First-principles data

Compound; Symmetry; Theory; Remark; Result
Hf2GaC; P63/mmc, #194; DFT-r2SCAN; metallic, and in good metals electrons carry most of the heat; "κel at room temperature from the Wiedemann–Franz relation 38 W/(m·K); ratio of bulk to shear moduli (K/G) 1.37; longitudinal speed of sound 5.14 km/s; transverse wave speed cT 3.13 km/s; vm 3.46 km/s; θD 407 K; minimal lattice thermal conductivity (k_min) 0.99 W/(m·K)"
TiV5C6; C2/m, #12; DFT-r2SCAN; metallic, and in good metals electrons carry most of the heat; "κel at room temperature from the Wiedemann–Franz relation 16 W/(m·K); ratio of bulk to shear moduli (K/G) 1.41; longitudinal speed of sound 10.3 km/s; transverse wave speed cT 6.22 km/s; vm 6.87 km/s; θD 981 K; minimal lattice thermal conductivity (k_min) 2.9 W/(m·K)"
YTaN2; R-3m, #166; DFT-r2SCAN; metallic, and in good metals electrons carry most of the heat; "κe at room temperature (Wiedemann–Franz, PBEsol) 21 W/(m·K); ratio of bulk to shear moduli (K/G) 1.68; longitudinal speed of sound 6.68 km/s; transverse wave speed cT 3.85 km/s; vm 4.28 km/s; θD 554 K; minimal lattice thermal conductivity (k_min) 1.5 W/(m·K)"
LaCoAl; C2/m, #12; DFT-r2SCAN; metallic, and in good metals electrons carry most of the heat; "κel at room temperature from the Wiedemann–Franz relation 10 W/(m·K); ratio of bulk to shear moduli (K/G) 1.82; longitudinal speed of sound 4.07 km/s; transverse wave speed cT 2.29 km/s; vm 2.55 km/s; θD 279 K; minimal lattice thermal conductivity (k_min) 0.65 W/(m·K)"
FeGe2; I4/mcm; DFT-r2SCAN; metallic, and in good metals electrons carry most of the heat; "κe at room temperature (Wiedemann–Franz, PBEsol) 16 W/(m·K); ratio of bulk to shear moduli (K/G) 1.33; longitudinal speed of sound 5.50 km/s; transverse wave speed cT 3.37 km/s; vm 3.72 km/s; θD 456 K; minimal lattice thermal conductivity (k_min) 1.2 W/(m·K)"
ScHfN; P3m1, #156; DFT-r2SCAN; metallic, and in good metals electrons carry most of the heat; "κel at room temperature from the Wiedemann–Franz relation 14 W/(m·K); ratio of bulk to shear moduli (K/G) 1.91; longitudinal speed of sound 5.31 km/s; transverse wave speed cT 2.95 km/s; vm 3.29 km/s; θD 391 K; minimal lattice thermal conductivity (k_min) 0.99 W/(m·K)"
ScHfAu4; P4/mmm, #123; DFT-r2SCAN; metallic, and in good metals electrons carry most of the heat; "κel at room temperature from the Wiedemann–Franz relation 42 W/(m·K); ratio of bulk to shear moduli (K/G) 2.54; longitudinal speed of sound 3.90 km/s; transverse wave speed cT 1.98 km/s; vm 2.22 km/s; θD 251 K; minimal lattice thermal conductivity (k_min) 0.63 W/(m·K)"
La2Cu7Ga3; P2/m; DFT-r2SCAN; metallic, and in good metals electrons carry most of the heat; "κel at room temperature from the Wiedemann–Franz relation 32 W/(m·K); ratio of bulk to shear moduli (K/G) 2.25; longitudinal speed of sound 4.58 km/s; transverse wave speed cT 2.42 km/s; vm 2.71 km/s; θD 317 K; minimal lattice thermal conductivity (k_min) 0.81 W/(m·K)"
Sr2AgIn3; Cm, #8; DFT-r2SCAN; metallic, and in good metals electrons carry most of the heat; "κel at room temperature from the Wiedemann–Franz relation 17 W/(m·K); ratio of bulk to shear moduli (K/G) 1.73; longitudinal speed of sound 3.50 km/s; transverse wave speed cT 2.00 km/s; vm 2.22 km/s; θD 216 K; minimal lattice thermal conductivity (k_min) 0.44 W/(m·K)"
TiVInC; P-3m1, #164; DFT-r2SCAN; metallic, and in good metals electrons carry most of the heat; "κel at room temperature from the Wiedemann–Franz relation 15 W/(m·K); ratio of bulk to shear moduli (K/G) 1.35; longitudinal speed of sound 6.58 km/s; transverse wave speed cT 4.02 km/s; vm 4.44 km/s; θD 546 K; minimal lattice thermal conductivity (k_min) 1.4 W/(m·K)"
V4SnC2Se; P-6m2; DFT-r2SCAN; metallic, and in good metals electrons carry most of the heat; "κel at room temperature from the Wiedemann–Franz relation 15 W/(m·K); ratio of bulk to shear moduli (K/G) 1.80; longitudinal speed of sound 6.26 km/s; transverse wave speed cT 3.53 km/s; vm 3.93 km/s; θD 499 K; minimal lattice thermal conductivity (k_min) 1.3 W/(m·K)"
L12 VPt3; -; DFT-r2SCAN; metallic, and in good metals electrons carry most of the heat; "κe at room temperature (Wiedemann–Franz, PBEsol) 46 W/(m·K); ratio of bulk to shear moduli (K/G) 2.16; longitudinal speed of sound 4.78 km/s; transverse wave speed cT 2.56 km/s; vm 2.85 km/s; θD 346 K; minimal lattice thermal conductivity (k_min) 0.91 W/(m·K)"
Cu2AuZn; P4/mmm; DFT-r2SCAN; metallic, and in good metals electrons carry most of the heat; "κel at room temperature from the Wiedemann–Franz relation 150 W/(m·K); ratio of bulk to shear moduli (K/G) 3.42; longitudinal speed of sound 4.16 km/s; transverse wave speed cT 1.91 km/s; vm 2.15 km/s; θD 268 K; minimal lattice thermal conductivity (k_min) 0.78 W/(m·K)"
Ca2ZrIr3; P63/mmc, #194; DFT-r2SCAN; metallic, and in good metals electrons carry most of the heat; "κel at room temperature from the Wiedemann–Franz relation 7.4 W/(m·K); ratio of bulk to shear moduli (K/G) 3.06; longitudinal speed of sound 4.29 km/s; transverse wave speed cT 2.05 km/s; vm 2.30 km/s; θD 255 K; minimal lattice thermal conductivity (k_min) 0.65 W/(m·K)"
NbPd4; I4/m; DFT-r2SCAN; metallic, and in good metals electrons carry most of the heat; "κel at room temperature from the Wiedemann–Franz relation 30 W/(m·K); ratio of bulk to shear moduli (K/G) 2.87; longitudinal speed of sound 5.15 km/s; transverse wave speed cT 2.51 km/s; vm 2.82 km/s; θD 339 K; minimal lattice thermal conductivity (k_min) 0.92 W/(m·K)"
VB; Pnma, #62; DFT-r2SCAN; metallic, and in good metals electrons carry most of the heat; "κel at room temperature from the Wiedemann–Franz relation 63 W/(m·K); ratio of bulk to shear moduli (K/G) 1.14; longitudinal speed of sound 10.4 km/s; transverse wave speed cT 6.64 km/s; vm 7.30 km/s; θD 1045 K; minimal lattice thermal conductivity (k_min) 3.1 W/(m·K)"
Hf3AlN; Cmcm; DFT-r2SCAN; metallic, and in good metals electrons carry most of the heat; "κel at room temperature from the Wiedemann–Franz relation 24 W/(m·K); ratio of bulk to shear moduli (K/G) 1.52; longitudinal speed of sound 5.15 km/s; transverse wave speed cT 3.05 km/s; vm 3.38 km/s; θD 394 K; minimal lattice thermal conductivity (k_min) 0.96 W/(m·K)"
YPdSn; P-62m, #189; DFT-r2SCAN; metallic, and in good metals electrons carry most of the heat; "κel at room temperature from the Wiedemann–Franz relation 25 W/(m·K); ratio of bulk to shear moduli (K/G) 2.52; longitudinal speed of sound 4.35 km/s; transverse wave speed cT 2.22 km/s; vm 2.49 km/s; θD 264 K; minimal lattice thermal conductivity (k_min) 0.62 W/(m·K)"
TiTaW2; F-43m, #216; DFT-r2SCAN; metallic, and in good metals electrons carry most of the heat; "κel at room temperature from the Wiedemann–Franz relation 61 W/(m·K); ratio of bulk to shear moduli (K/G) 2.94; longitudinal speed of sound 4.71 km/s; transverse wave speed cT 2.28 km/s; vm 2.56 km/s; θD 301 K; minimal lattice thermal conductivity (k_min) 0.80 W/(m·K)"
TiNb4Mo3; Pmmm, #47; DFT-r2SCAN; metallic, and in good metals electrons carry most of the heat; "κel at room temperature from the Wiedemann–Franz relation 39 W/(m·K); ratio of bulk to shear moduli (K/G) 3.34; longitudinal speed of sound 5.66 km/s; transverse wave speed cT 2.62 km/s; vm 2.95 km/s; θD 343 K; minimal lattice thermal conductivity (k_min) 0.92 W/(m·K)"
Y2CoAl4Ge2; I4/mmm, #139; DFT-r2SCAN; metallic, and in good metals electrons carry most of the heat; "κel at room temperature from the Wiedemann–Franz relation 35 W/(m·K); ratio of bulk to shear moduli (K/G) 1.35; longitudinal speed of sound 6.30 km/s; transverse wave speed cT 3.85 km/s; vm 4.25 km/s; θD 480 K; minimal lattice thermal conductivity (k_min) 1.1 W/(m·K)"
ordered Hf0.5Ti1.5P; I4mm, #107; DFT-r2SCAN; metallic, and in good metals electrons carry most of the heat; "κel at room temperature from the Wiedemann–Franz relation 35 W/(m·K); ratio of bulk to shear moduli (K/G) 1.80; longitudinal speed of sound 6.40 km/s; transverse wave speed cT 3.61 km/s; vm 4.02 km/s; θD 481 K; minimal lattice thermal conductivity (k_min) 1.2 W/(m·K)"
TaWN; P4/nmm, #129; DFT-r2SCAN; metallic, and in good metals electrons carry most of the heat; "κel at room temperature from the Wiedemann–Franz relation 53 W/(m·K); ratio of bulk to shear moduli (K/G) 1.77; longitudinal speed of sound 5.94 km/s; transverse wave speed cT 3.37 km/s; vm 3.75 km/s; θD 482 K; minimal lattice thermal conductivity (k_min) 1.3 W/(m·K)"
cubic BaNbO3; -; DFT-r2SCAN; metallic, and in good metals electrons carry most of the heat; "κel at room temperature from the Wiedemann–Franz relation 74 W/(m·K); ratio of bulk to shear moduli (K/G) 1.87; longitudinal speed of sound 6.88 km/s; transverse wave speed cT 3.85 km/s; vm 4.28 km/s; θD 532 K; minimal lattice thermal conductivity (k_min) 1.4 W/(m·K)"
Y2Ni2Sn; Immm; DFT-r2SCAN; metallic, and in good metals electrons carry most of the heat; "κel at room temperature from the Wiedemann–Franz relation 20 W/(m·K); ratio of bulk to shear moduli (K/G) 2.85; longitudinal speed of sound 4.52 km/s; transverse wave speed cT 2.21 km/s; vm 2.48 km/s; θD 273 K; minimal lattice thermal conductivity (k_min) 0.68 W/(m·K)"
Pt2NbAl; P4/mmm; DFT-r2SCAN; metallic, and in good metals electrons carry most of the heat; "κel at room temperature from the Wiedemann–Franz relation 38 W/(m·K); ratio of bulk to shear moduli (K/G) 2.86; longitudinal speed of sound 4.90 km/s; transverse wave speed cT 2.39 km/s; vm 2.69 km/s; θD 323 K; minimal lattice thermal conductivity (k_min) 0.88 W/(m·K)"
VFe2Ni; P4/mmm, #123; DFT-r2SCAN; metallic, and in good metals electrons carry most of the heat; "κe at room temperature (Wiedemann–Franz, PBEsol) 41 W/(m·K); ratio of bulk to shear moduli (K/G) 2.14; longitudinal speed of sound 5.96 km/s; transverse wave speed cT 3.20 km/s; vm 3.57 km/s; θD 469 K; minimal lattice thermal conductivity (k_min) 1.3 W/(m·K)"
Ta2NbSb; P42/mmc; DFT-r2SCAN; metallic, and in good metals electrons carry most of the heat; "κel at room temperature from the Wiedemann–Franz relation 12 W/(m·K); ratio of bulk to shear moduli (K/G) 2.13; longitudinal speed of sound 4.91 km/s; transverse wave speed cT 2.64 km/s; vm 2.95 km/s; θD 333 K; minimal lattice thermal conductivity (k_min) 0.82 W/(m·K)"
Sc3As2S; P-3m1, #164; DFT-r2SCAN; metallic, and in good metals electrons carry most of the heat; "κel at room temperature from the Wiedemann–Franz relation 38 W/(m·K); ratio of bulk to shear moduli (K/G) 1.44; longitudinal speed of sound 6.35 km/s; transverse wave speed cT 3.81 km/s; vm 4.22 km/s; θD 466 K; minimal lattice thermal conductivity (k_min) 1.1 W/(m·K)"
CaLa2Se3; P-3m1; r2SCAN+rVV10; metallic, and in good metals electrons carry most of the heat; "Wiedemann–Franz estimate of the electron thermal conductivity in r2SCAN at room temperature 15 W/(m·K); ratio of bulk to shear moduli (K/G) 1.82; longitudinal speed of sound 4.50 km/s; transverse wave speed cT 2.53 km/s; vm 2.82 km/s; θD 278 K; minimal lattice thermal conductivity (k_min) 0.59 W/(m·K)"
ordered TiGe0.25Si0.75; P21/m, #11; DFT-r2SCAN; metallic, and in good metals electrons carry most of the heat; "κel at room temperature from the Wiedemann–Franz relation 29 W/(m·K); ratio of bulk to shear moduli (K/G) 1.52; longitudinal speed of sound 7.65 km/s; transverse wave speed cT 4.53 km/s; vm 5.02 km/s; θD 605 K; minimal lattice thermal conductivity (k_min) 1.5 W/(m·K)"
Y2Pd2Al; C2/c, #15; DFT-r2SCAN; metallic, and in good metals electrons carry most of the heat; "κel at room temperature from the Wiedemann–Franz relation 14 W/(m·K); ratio of bulk to shear moduli (K/G) 3.05; longitudinal speed of sound 4.59 km/s; transverse wave speed cT 2.19 km/s; vm 2.47 km/s; θD 267 K; minimal lattice thermal conductivity (k_min) 0.66 W/(m·K)"